First-principles data

Task: estimate the r²SCAN+rVV10 result for the reaction Si-O + HBr → Si-Br + H-O of one molecule with one Si-O bond in Hf₂Si₂O₅N₂ (amorphous) (at one 1.6 Å bond picked for a low transition state and for a low product, with the attacked Si bonded to 3 O and 1 N, and the leaving O to 1 Si and 1 Hf at an angle of 137° to the bond) (remark: a learned potential made the glass; other bonds change too; the attacked bond doesn't fully break).
Answer: zero-point correction to the reaction energy (from the free gas and the empty glass) 0.16 eV

Q: What does r²SCAN+rVV10 give for the etch step (*Ge)(*GeF)(*Si)SiF + F(g) → (*Ge)(*GeF)SiF2 + *Si• (F• breaking the Si-Si back bond) on Si₀.₅Ge₀.₅(100)-(2×1) with one F per dimer atom (site with one Si atom initially bonded to one F (1.59 Å), one Si (2.36 Å) and two Ge (2.39, 2.47 Å), 1.22 nm² surface cell) (remark: a structure isn't fully relaxed; its electronic state is in doubt; one random arrangement of the alloy)?
A: The zero-point correction to the reaction energy (from the separated reactants to the product) is 0.05 eV.

Q: What does r²SCAN+rVV10 give for the reaction Cl* + H* → HCl(g) (recombinative desorption) at two top atoms that face each other across a trough (Ge-Cl and Sn-H) on otherwise H-covered Ge(110) (1.36 nm² cell)?
A: The zero-point correction to the reaction energy (to the separated products) is -0.04 eV.

Q: What does r²SCAN+rVV10 give for the reaction Ta-N + HBr → Ta-Br + H-N of one molecule with one Ta-N bond in Ta₃N₅ (amorphous) (single typical site: bond length 2.18 Å, Ta under attack with 6 N neighbors, departing N with 3 Ta neighbors and angles to the bond of 92° and 95°) (remark: a learned potential made the glass; other bonds change too; the molecule falls apart with no barrier; the attacked bond doesn't fully break; the energy may include a settling of the glass)?
A: The zero-point correction to the reaction energy (from the free gas and the empty glass) is 0.20 eV.

Q: What does r²SCAN+rVV10 give for the etch step (*Si)2SiBr2 → the surface without it + SiBr2(g) (SiBr2 leaving; once the site has reacted with 1 HBr) on Si(111) with a monolayer of H (one on each outermost Si atom) (1.15 nm² surface cell)?
A: The zero-point correction to the reaction energy (to the separated products) is -0.09 eV.

Task: estimate the r²SCAN+rVV10 result for the reaction Ta-O + HBr → Ta-Br + H-O of one molecule with one Ta-O bond in amorphous Ta2O5 (at one 1.89 Å bond picked for a low transition state, with the attacked Ta bonded to 5 O, and the leaving O to 2 Ta at an angle of 160° to the bond) (remark: a learned potential made the glass; the molecule splits at another bond first; the attacked bond doesn't fully break).
Answer: zero-point correction to the reaction energy (from the free gas and the empty glass) 0.17 eV

Q: What does r²SCAN+rVV10 give for the reaction In-O + HF → In-F + H-O of one molecule with one In-O bond in InGaZnO₄ (amorphous) (for one 2.12 Å bond chosen for a low-energy transition state, attacked In bonded to 6 O, leaving O bonded to 1 Zn and 2 In at 116° and 138° to that bond) (remark: a learned potential made the glass; other bonds change too; the molecule falls apart with no barrier; the attacked bond doesn't fully break)?
A: The zero-point correction to the reaction energy (from the free gas and the empty glass) is 0.11 eV.

Task: estimate the r²SCAN+rVV10 result for the reaction SnCl4(g) → SnCl3* + Cl* (dissociative adsorption) at the two atoms of one dimer (bare Ge and bare Ge) on H-terminated Ge(001)-(2×1) except at the reaction site (2.56 nm² surface cell).
Answer: zero-point correction to the reaction energy (from the separated reactants to the product) 0.02 eV

Q: What does r²SCAN+rVV10 give for the reaction Si2H6 → SiH3* + SiH3* (dissociative adsorption) on clean W(110) (1.13 nm² surface cell)?
A: The zero-point correction to the reaction energy (from the separated reactants to the product) is -0.07 eV.

Task: estimate the r²SCAN+rVV10 result for the etch step (*As)(*Br)GaBr2 → the surface without it + GaBr3(g) (GaBr3 leaving; once the site has reacted with 3 Br2) on bare (110) surface of In₀.₅Ga₀.₅As (1.46 nm² surface cell) (remark: the alloy is an ordered stand-in).
Answer: zero-point correction to the reaction energy (to the separated products) -0.02 eV

Q: What does r²SCAN+rVV10 give for the etch step *RuCl3 + *Cl → RuCl4(g) (the Ru is an adatom, and takes Cl from the terrace) on RuAl(110) with 1.0 Cl per nm² on its terrace (1.00 nm² cell) (remark: a structure isn't fully relaxed; r2SCAN+rVV10's magnetism here may be an artefact; the open-shell product is less sure)?
A: The zero-point correction to the reaction energy (to the separated products) is -0.05 eV.

Q: What does r²SCAN+rVV10 give for the reaction Si-O + HCl → Si-Cl + H-O of one molecule with one Si-O bond in amorphous MgSiO3 (at one 1.62 Å bond picked as typical, with the attacked Si bonded to 4 O, and the leaving O to 1 Si and 2 Mg at angles of 97° and 129° to the bond) (remark: a learned potential made the glass; other bonds change too; the molecule splits at another bond first)?
A: The zero-point correction to the reaction energy (from the free gas and the empty glass) is 0.17 eV.

Task: estimate the r²SCAN+rVV10 result for the ligand transfer F* + AlCl(CH3)2 → CH3* + AlFCl(CH3), which hands CH3 to a top Mg atom (originally bonded to 5 F) on (110) surface of MgF₂ (1.58 nm² surface cell) (remark: the product has a lower form).
Answer: zero-point correction to the reaction energy (from the separated reactants to the separated products) -0.03 eV

Q: What does r²SCAN+rVV10 give for the reaction O-Sb(NMe2)2* + H2O → O-Sb(NMe2)(OH)* + HNMe2 (co-reactant's ligand exchange; following O-H* + Sb(NMe2)3 → O-Sb(NMe2)2* + HNMe2; the grafted Sb is bonded to one O of the surface) on hydroxylated (101) surface of α-cristobalite SiO₂, 4.9 OH nm⁻², all single silanols (1.63 nm² surface cell) (remark: other bonds change too)?
A: The zero-point correction to the reaction energy (from the separated reactants to the separated products) is 0.06 eV.

Task: estimate the r²SCAN+rVV10 result for the ligand transfer Cl* + Hacnac → acnac* + HCl (acnac = 4-iminopent-2-en-2-olate), which hands acnac to a top Cu atom (originally bonded to 3 Cl) on (110) surface of CuCl (1.60 nm² surface cell) (remark: the product has a lower form; the whole slab distorted, so it may not be the real surface).
Answer: zero-point correction to the reaction energy (from the separated reactants to the separated products) -0.14 eV

Task: estimate the r²SCAN+rVV10 result for the etch step *Mo + *NH2 + HF(g) → *Mo-F + NH3(g) (HF turning NH2 into NH3; once the site has reacted with 2 HF) on clean β-Mo₂N(001) (1.44 nm² surface cell) (remark: its electronic state is in doubt; r2SCAN+rVV10's magnetism here may be an artefact; the surface is metastable, as it has a lower form).
Answer: zero-point correction to the reaction energy (from the separated reactants to the separated products) 0.00 eV

Q: What does r²SCAN+rVV10 give for the reaction Ga-O + NH3 → Ga-NH2 + H-O of one molecule with one Ga-O bond in Ga₂O₃ (amorphous) (single site chosen for a low-energy TS and product: bond length 1.79 Å, Ga under attack bound to 4 O, departing O bound to 2 Ga with a bond angle of 103°) (remark: a learned potential made the glass; other bonds change too; the attacked bond doesn't fully break; includes a lasting rearrangement of the glass)?
A: The zero-point correction to the reaction energy (from the free gas and the empty glass) is 0.12 eV.

Task: estimate the r²SCAN+rVV10 result for the reaction SiH4(g) + NH2* → NH(SiH3)* + H2(g) (exchange with a surface group; the molecule's Si atom gives one of its own H atoms to the leaving group, and takes the surface's) at a surface Ga atom on otherwise uncovered (101̄0) surface of GaN (H on an adjacent N, 1.32 nm² surface cell) (remark: other bonds change too; the reference surface relaxed to a lower form; the surface rearranged as it relaxed).
Answer: zero-point correction to the reaction energy (from the separated reactants to the separated products) -0.16 eV

Task: estimate the r²SCAN+rVV10 result for the ligand transfer F* + HCOOH → HCOO* + HF, which hands HCOO to a top Hf atom (originally bonded to 6 F) on (100) surface of HfF₄ (1.52 nm² surface cell) (remark: the product has a lower form).
Answer: zero-point correction to the reaction energy (from the separated reactants to the separated products) -0.04 eV

Q: What does r²SCAN+rVV10 give for the reaction Zn-O + HF → Zn-F + H-O of one molecule with one Zn-O bond in Zn₂SiO₄ (amorphous) (one typical site: 2.05 Å bond, attacked Zn with 4 O neighbors, leaving O with 1 Si and 2 Zn neighbors, angles to the bond 104° and 116°) (remark: a learned potential made the glass; other bonds change too)?
A: The zero-point correction to the reaction energy (from the free gas and the empty glass) is 0.10 eV.

Task: estimate the r²SCAN+rVV10 result for the reaction La-O + HBr → La-Br + H-O of one molecule with one La-O bond in amorphous LaAlO3 (at one 2.79 Å bond picked for a low transition state, with the attacked La bonded to 6 O, and the leaving O to 4 La at angles of 87°, 127° and 130° to the bond) (remark: a learned potential made the glass; other bonds change too; the molecule falls apart with no barrier; the attacked bond doesn't fully break).
Answer: zero-point correction to the reaction energy (from the free gas and the empty glass) 0.16 eV